First-principles data

The reaction Zn(TMEDA)* + 2 F* → ZnF2(TMEDA)(g) (TMEDA = tetramethylethylenediamine) at the added Zn atom (originally bonded to 5 F) on ZnF2(110) with a single extra ZnF2 formula unit (simulation cell with a 1.65 nm² cross-section parallel to the surface) was studied in rev-vdW-DF2//r2SCAN+rVV10 (remark: not checked against measurements), where its desorption energy of the etch product equals 2.66 eV.
a substrate-free HfO2 film with a thickness of 6 cation layers, cut parallel to the (100) plane of the polar Pca21 crystal (c-axis polarization, clean 1×2 cell, 2 substitutional In on Hf and 1 O vacancy per 51 Å² cell, dopants at mid-thickness) was studied in r2SCAN+rVV10 (remark: not checked against measurements; the doped film is only metastable; the k-mesh can miss a band edge), where its ionisation energy (face with the higher vacuum level) equals 7.67 eV, its ionisation energy (face with the lower vacuum level) equals 7.29 eV, its electron affinity (face with the higher vacuum level) equals 4.22 eV, its electron affinity (face with the lower vacuum level) equals 3.84 eV and its theoretical band gap (counting any surface states) equals 3.45 eV.